Simulation summary

HSE06 hybrid DFT gives PbCu16Cd7Si8S32 (space group Cm) a computed band gap of 2.4 eV.

DFT (PBEsol) predicts that tetragonal Ir2La3B2N3 (space group I4/mmm) has an energy of formation of -1.2 eV/atom.

r2SCAN meta-GGA gives the rhombohedral AgGdSe2(0001) surface (space group R-3m) an ionization energy of 5.1 eV.

r2SCAN+rVV10 predicts that cubic ZnCd3S4 (space group P-43m) has a hole mass in the lightest direction of 0.92 mₑ, a hole mass in the heaviest direction of 0.92 mₑ, a distance from the holes' edge to the other spin's of 0.00 eV and a holes' distance to the next band at their edge of 0.00 eV.

r2SCAN meta-GGA predicts that hexagonal ZnNi6Sb (space group P-6m2) has a bulk modulus of 188 GPa.

RPBE gives TaNb2B4 (space group Immm) (remark: −0.91 eV on another face) an adsorption energy of OH by RPBE of -1.51 eV.

r2SCAN+U+rVV10 gives the monoclinic V3Ba2O9(11-1) surface (space group P21) a surface energy of 0.9 J/m2.

RPBE gives the hexagonal Pd3NaB(0001) surface (space group P6/mmm) an adsorption energy of H by RPBE of -0.40 eV.

r2SCAN+rVV10 gives Na6ZnO4 (space group P63mc) a density of 3.15 g/cm³, an energy above competing phases of -11 meV/atom and a cohesive energy of 3.30 eV/atom.

NEVPT2 predicts that MgO (space group Fm-3m) has an energy of Ni²⁺'s ³T2 band of 1.144 eV, an energy of Ni²⁺'s ³T1(F) band of 1.95 eV and an energy of Ni²⁺'s ³T1(P) band of 3.49 eV.

r2SCAN meta-GGA predicts that the monoclinic ZrHfPb2O6(111) surface (space group Cm) has a surface energy of 1.2 J/m2.

r2SCAN meta-GGA gives monoclinic TaGaO4 (space group C2/m) a net moment of 0.0 μB/atom.